crystal & method & BE of NH$_{3}$ [kJ mol⁻¹] & BE of H$_{2}$O [kJ mol⁻¹] & calculated density [g/cc] & diameter of the largest free sphere (D$_{f}$) [angstrom] \\
\hline
Ge-doped GaPO$_{4}$ (ATO framework) with a charge-compensating proton & the DFT code (rVV10) & 130 & 83.8 & 2.92 & 4.0 \\